Simulation summary

Measurements on La2Sn2O7 (Fd-3m) find a band gap of 4.3 eV (pyrochlore). HSE06 predicts that La2Sn2O7 (Fd-3m) has a theoretical least direct gap of 4.40 eV. HSE06 gives Sr3GeO (Pnma) a theoretical least direct gap of 0.73 eV. HSE06 gives NaW2N2F7 (Cm) a theoretical least direct gap of 3.89 eV. HSE06 gives TaHSe2 (R3m) a theoretical least direct gap of 2.63 eV and a theoretical band gap with spin-orbit coupling of 2.09 eV.